First-principles data

* tetragonal Zr<sub>2</sub>Ti<sub>3</sub>MoC<sub>6</sub> (P4/mmm, No. 123): HSE formation energy from the elements -0.75 eV atom⁻¹
* tetragonal ordered Ba<sub>0.5</sub>Ca<sub>0.5</sub>Y<sub>2</sub> (P4/mmm, No. 123): WC formation energy from the elements 0.10 eV atom⁻¹
* tetragonal MoPt<sub>2</sub> (I4/mmm, No. 139): HSE formation energy from the elements -0.26 eV atom⁻¹
* tetragonal ordered HfTa<sub>0.5</sub>Nb<sub>0.5</sub>C<sub>2</sub> (I4/mmm, No. 139): rMS-RPBEl (remark: doubtful: it includes the strain energy of another functional's geometry) formation energy from the elements -0.81 eV atom⁻¹
* rhombohedral CdIn<sub>4</sub>P<sub>4</sub>Se (R3m, No. 160): WC (remark: doubtful: it includes the strain energy of another functional's geometry) formation energy from the elements -0.27 eV atom⁻¹
* orthorhombic LiAuO<sub>2</sub> (Cmcm, No. 63): RPA@r2SCAN formation energy from the elements -0.76 eV atom⁻¹
* tetragonal In<sub>2</sub>SeBr<sub>4</sub> (I4/mmm, No. 139): r2SCAN+SOC formation energy from the elements -0.55 eV atom⁻¹
* HfZrPd4 (F-43m): LDA (remark: doubtful: it includes the strain energy of another functional's geometry) formation energy from the elements -0.52 eV atom⁻¹